Relaxed structures from a DFT study of these cases:
- (cyclopentadienyl)tris(dimethylamido)hafnium adsorbed on a full inhibitor layer of octylphosphonic acid (bound by OctPO3H2 → PC8H18O3* + ½ H2; 5.4 per nm²) on bare W(110)
- the reaction [C8H18O3P]H* + HfCp(NMe2)3 → [C8H18O3P]Hf(C5H5)(NMe2)2* + HNMe2 (HfCp(NMe2)3 = (cyclopentadienyl)tris(dimethylamido)hafnium) at a full inhibitor layer of octylphosphonic acid (bound by OctPO3H2 → PC8H18O3* + ½ H2; 5.4 per nm²) on bare W(110)
- the reaction HfCp(NMe2)3 → C11H22HfN3* + H* (by C-H scission; HfCp(NMe2)3 = (cyclopentadienyl)tris(dimethylamido)hafnium) at a full inhibitor layer of octylphosphonic acid (bound by OctPO3H2 → PC8H18O3* + ½ H2; 5.4 per nm²) on bare W(110)
- the reaction HfCp(NMe2)3 → Hf(C5H5)(NMe2)2* + NMe2* (HfCp(NMe2)3 = (cyclopentadienyl)tris(dimethylamido)hafnium) at a full inhibitor layer of octylphosphonic acid (bound by OctPO3H2 → PC8H18O3* + ½ H2; 5.4 per nm²) on bare W(110)
- (cyclopentadienyl)tris(dimethylamido)hafnium adsorbed on a full inhibitor layer of octylphosphonic acid (bound by OctPO3H2 → PC8H18O3* + ½ H2; 5.4 per nm²), less one molecule per cell, on bare W(110)
- the reaction [C8H17O3P]H* + HfCp(NMe2)3 → [C8H17O3P]Hf(C5H5)(NMe2)2* + HNMe2 (HfCp(NMe2)3 = (cyclopentadienyl)tris(dimethylamido)hafnium) at a full inhibitor layer of octylphosphonic acid (bound by OctPO3H2 → PC8H18O3* + ½ H2; 5.4 per nm²), less one molecule per cell, on bare W(110)
- the reaction HfCp(NMe2)3 → C11H22HfN3* + H* (by C-H scission; HfCp(NMe2)3 = (cyclopentadienyl)tris(dimethylamido)hafnium) at a full inhibitor layer of octylphosphonic acid (bound by OctPO3H2 → PC8H18O3* + ½ H2; 5.4 per nm²), less one molecule per cell, on bare W(110)
- the reaction HfCp(NMe2)3 → Hf(C5H5)(NMe2)2* + NMe2* (HfCp(NMe2)3 = (cyclopentadienyl)tris(dimethylamido)hafnium) at a full inhibitor layer of octylphosphonic acid (bound by OctPO3H2 → PC8H18O3* + ½ H2; 5.4 per nm²), less one molecule per cell, on bare W(110)

They can include metastable forms and reference structures, such as a clean host or a free molecule. Learned potentials proposed many of the starting structures, and made any amorphous part.

A slab (C75H167HfN3O24P8W84), relaxed in r2SCAN+rVV10 with the first 42 atoms held:
362
Lattice="12.9382 0 0 -5.9863 11.47 0 0 0 40" pbc="T T F"
W 3.862 0.273 6
W 11.586 0.819 6
W 6.373 1.365 6
W 1.159 1.912 6
W 8.883 2.458 6
W 3.669 3.004 6
W -1.545 3.55 6
W 6.179 4.096 6
W 0.965 4.643 6
W 8.69 5.189 6
W 3.476 5.735 6
W -1.738 6.281 6
W 5.986 6.827 6
W 0.772 7.374 6
W 8.497 7.92 6
W 3.283 8.466 6
W -1.931 9.012 6
W 5.793 9.558 6
W 0.579 10.104 6
W -4.635 10.651 6
W 3.09 11.197 6
W 0 0 8.235
W 7.724 0.546 8.235
W 2.51 1.092 8.235
W 10.235 1.639 8.235
W 5.021 2.185 8.235
W -0.193 2.731 8.235
W 7.531 3.277 8.235
W 2.317 3.823 8.235
W 10.042 4.37 8.235
W 4.828 4.916 8.235
W -0.386 5.462 8.235
W 7.338 6.008 8.235
W 2.124 6.554 8.235
W -3.09 7.101 8.235
W 4.635 7.647 8.235
W -0.579 8.193 8.235
W 7.145 8.739 8.235
W 1.931 9.285 8.235
W -3.283 9.832 8.235
W 4.441 10.378 8.235
W -0.772 10.924 8.235
W 3.856 0.265 10.485
W 11.596 0.829 10.466
W 6.365 1.357 10.478
W 1.159 1.912 10.49
W 8.88 2.457 10.465
W 3.664 2.996 10.455
W -1.545 3.553 10.453
W 6.179 4.088 10.458
W 0.966 4.644 10.459
W 8.686 5.19 10.465
W 3.471 5.745 10.473
W -1.743 6.291 10.47
W 5.981 6.817 10.459
W 0.784 7.374 10.474
W 8.492 7.925 10.466
W 3.285 8.466 10.469
W -1.936 9.012 10.481
W 5.8 9.561 10.465
W 0.573 10.095 10.467
W -4.617 10.672 10.467
W 3.094 11.191 10.454
W 7.704 0.53 12.637
W 10.22 1.662 12.613
W 2.337 3.871 12.648
W 10.058 4.358 12.637
W 4.834 4.88 12.596
W -0.383 5.469 12.6
W 7.152 8.744 12.552
W 1.943 9.273 12.643
W 4.443 10.388 12.639
W 12.921 0.008 12.69
W 2.481 1.112 12.709
W 5.04 2.159 12.695
W -0.187 2.74 12.696
W 7.554 3.286 12.663
W 7.326 6.019 12.691
W 2.137 6.581 12.7
W -3.106 7.069 12.675
W 4.673 7.635 12.666
W -0.565 8.197 12.672
W -3.313 9.835 12.736
W -0.799 10.864 12.691
O 12.757 0.014 14.802
O 7.537 0.609 14.808
O 5.292 1.995 14.762
O 0.044 2.827 14.81
O 7.747 3.283 14.772
O 2.349 3.929 14.791
O -2.958 6.85 14.791
O -0.723 7.982 14.83
O -3.522 9.648 14.838
O 4.386 10.583 14.833
O -0.666 10.946 14.844
O 2.233 1.415 14.874
O 9.85 1.743 14.925
O 10.137 4.2 14.898
O 4.825 4.865 14.883
O -0.629 5.516 14.861
O 7.079 6.009 14.87
O 4.919 7.427 14.875
O 2.243 9.368 14.91
H 9.142 1.046 15.003
H 3.109 9.909 15.005
H -1.061 4.648 15.055
H 3.863 4.704 15.107
O 2.195 6.848 15.18
P 6.067 0.769 15.258
P 1.509 2.732 15.275
P 9.145 3.154 15.332
P 5.657 6.157 15.34
P -1.542 6.781 15.301
H 5.719 8.572 15.418
P 5.726 10.735 15.579
H 2.108 0.443 15.93
P 2.12 8.144 15.921
O 6.225 9.29 15.935
H 0.051 8.408 15.977
H -1.284 10.203 15.96
P -3.347 9.869 16.309
O 0.785 8.421 16.684
O -1.837 9.809 16.73
O -3.908 11.256 16.741
H -3.973 7.688 16.946
C 6.008 0.922 17.048
H 11.742 1.123 17.011
H 4.271 8.378 17.008
H 3.623 2.402 17.091
C 1.505 2.783 17.073
C 8.912 2.979 17.103
C 5.539 6.211 17.13
C -1.584 6.678 17.091
C 11.429 0.086 17.16
H 8.653 1.922 17.231
H 10.347 0.103 17.335
H 4.953 0.796 17.312
H 6.25 1.971 17.251
H 7.999 3.53 17.323
H 4.461 6.233 17.316
H -2.566 6.263 17.333
C 3.235 8.541 17.282
H 7.735 8.861 17.318
H 1.109 1.83 17.435
H 0.816 3.572 17.382
H 3.187 4.073 17.353
H 0.488 6.111 17.429
H 5.926 7.193 17.424
H -1.594 7.716 17.424
C -4.134 8.675 17.386
H 3.103 9.623 17.402
H 7.91 0.059 17.614
C 2.909 3.045 17.615
H 5.905 4.139 17.631
H 10.958 2.929 17.846
H -0.679 4.843 17.761
C -0.5 5.918 17.85
H 0.566 10.432 17.775
C 6.856 0.002 17.917
C 6.164 5.135 18.009
H 7.255 5.229 17.979
C 9.987 3.36 18.11
H 10.115 4.445 18.115
H -5.697 10.914 18.139
C 6.168 10.915 18.34
H 5.863 9.867 18.424
H 2.898 6.774 18.502
C 2.871 7.866 18.605
C -3.663 8.764 18.839
H 1.838 8.116 18.86
H -2.576 8.666 18.905
H 3.461 0.746 19.063
C 3.058 2.862 19.118
H -3.892 9.762 19.23
C -0.557 6.331 19.316
H 8.859 6.708 19.346
C 6.709 0.406 19.377
H 4.073 3.166 19.387
H 4.557 5.262 19.413
C 5.653 5.305 19.437
H -0.322 7.402 19.387
H 1.821 1.121 19.532
H 6.995 1.459 19.481
H 9.488 1.799 19.493
C 9.545 2.894 19.491
H 4.829 8.037 19.49
H 5.646 0.357 19.645
H 12.271 1.175 19.616
H 2.385 3.548 19.649
C 11.902 0.142 19.667
C 2.86 1.448 19.653
H 8.518 3.238 19.651
H -1.594 6.235 19.667
C 8.621 7.712 19.729
H 7.529 7.812 19.662
C 3.793 8.298 19.737
H 5.901 6.314 19.785
H 3.773 9.391 19.819
H 10.824 0.21 19.861
H 1.397 5.706 19.976
H 6.073 3.286 20.092
H 0.161 4.472 20.124
H 2.593 11.137 20.145
C 0.348 5.546 20.251
H 1.263 9.996 20.296
C 1.523 11.06 20.38
H -1.509 3.011 20.544
C 6.159 4.311 20.472
H -5.294 10.733 20.572
C 10.395 3.358 20.66
H 7.225 4.484 20.657
H 10.44 4.454 20.67
C 6.587 10.876 20.817
H 6.159 9.869 20.894
H 3.421 6.589 20.992
C 3.269 1.372 21.121
C 3.415 7.683 21.076
H -1.809 10.896 21.099
H 4.233 1.881 21.239
C -3.893 7.824 21.189
H -2.797 7.804 21.256
H 2.38 7.959 21.318
H -3.502 10.873 21.508
H 4.326 4.245 21.591
H -4.2 8.806 21.566
H 2.556 1.942 21.734
C 0.133 5.925 21.71
C -2.578 11.434 21.671
C 7.259 0.081 21.798
H 7.482 1.154 21.838
C 5.391 4.437 21.781
H 8.844 5.764 21.802
H 0.336 6.996 21.843
H 7.37 6.703 21.931
H 9.799 1.759 21.96
C 9.838 2.856 21.985
H -0.929 5.791 21.958
H 5.359 7.798 21.99
H 0.203 11.461 22.012
H 0.036 1.081 22.108
H 8.796 3.186 22.083
H 5.449 5.476 22.128
C 8.455 6.749 22.092
C 12.462 0.11 22.161
C 4.329 8.104 22.218
H 4.351 9.198 22.281
H 11.408 0.336 22.371
H 0.793 4.053 22.538
H 2.04 5.284 22.486
H 5.867 2.48 22.554
C 0.974 5.126 22.695
H 3.133 11.01 22.742
H 1.897 9.765 22.839
C 5.875 3.521 22.895
C 2.057 10.85 22.896
H -1.26 3.044 23.091
H 6.919 3.754 23.132
H -1.018 9.596 23.08
H -4.848 10.507 23.096
C 10.619 3.305 23.209
C -2.22 11.402 23.152
H 4.607 0.611 23.335
H 10.584 4.4 23.283
C 7.045 10.759 23.308
H 6.512 9.803 23.363
H 3.905 6.436 23.51
H -2.708 9.318 23.485
C 8.719 6.985 23.575
C 3.92 7.53 23.568
C -1.871 10.003 23.634
H 2.93 0.335 23.738
H -3.136 7 23.759
H 2.888 7.828 23.795
H 4.008 3.309 23.929
H 8.347 7.981 23.85
C 0.677 5.48 24.147
C 5.026 3.651 24.151
H 7.002 5.87 24.22
H 7.729 0.973 24.297
H 8.497 4.964 24.265
H -0.39 5.323 24.341
H 0.852 6.551 24.305
C 1.666 11.351 24.282
H 10.173 1.6 24.425
H 4.935 4.713 24.406
H 5.872 7.74 24.446
C 10.094 2.69 24.498
C 8.065 5.947 24.477
H 0.607 11.123 24.451
H 0.566 0.938 24.603
H 9.022 2.902 24.592
C 4.832 7.972 24.706
H -1.615 9.991 24.694
C -5.965 11.457 24.659
H 4.782 9.063 24.794
H 11.918 0.249 24.88
H 1.373 3.602 24.981
H 2.565 4.9 25.038
H 5.646 1.825 25.139
C 1.501 4.678 25.143
C 5.578 2.894 25.348
H 3.555 11.051 25.304
H 2.462 9.673 25.407
C 2.505 10.765 25.408
H 6.584 3.243 25.601
H -4.372 10.303 25.569
H -1.046 2.962 25.679
C 10.824 3.187 25.736
H -2.213 4.272 25.829
C -5.403 10.6 25.784
H -1.944 7.776 25.853
H 6.952 9.683 25.905
H 4.658 6.252 26.022
C 8.205 6.262 25.96
C 4.48 7.331 26.041
H 0.171 9.416 26.034
H 4.947 3.02 26.231
H 1.211 4.904 26.17
H 7.768 7.236 26.196
H 9.254 6.295 26.264
H 3.423 7.479 26.278
H 2.162 11.112 26.387
C -1.094 7.647 26.508
H 4.89 0.17 26.612
H 10.432 2.733 26.648
H 7.704 5.514 26.579
C 0.022 8.509 26.599
H -2.375 10.417 26.74
H -5.406 11.126 26.74
H 5.073 7.748 26.859
C -1.86 11.215 27.284
C -0.903 6.587 27.43
H 3.381 0.534 27.469
H -1.582 5.765 27.601
C 0.898 7.99 27.58
H 1.832 8.438 27.887
C 0.326 6.8 28.092
H 7.891 8.706 28.275
N -1.292 10.718 28.517
H 6.139 0.786 28.692
H -4.05 10.108 28.713
Hf -1.224 8.705 28.811
H 0.747 6.174 28.864
H 8.731 6.419 28.888
C -4.344 9.105 29.024
N -3.182 8.259 29.175
C 5.331 0.306 29.268
H 4.613 1.098 29.531
C -3.557 6.931 29.615
H -2.674 6.306 29.777
H 8.038 9.194 29.97
H 1.652 8.158 30.184
H -0.228 11.383 30.191
H 8.835 6.97 30.571
N -0.361 8.562 30.655
C 1.004 8.285 31.05
H -2.223 8.938 31.568
H 1.071 7.374 31.664
H 1.415 9.107 31.655
C -1.186 8.741 31.841
H -1.164 7.847 32.484
H -0.826 9.583 32.451
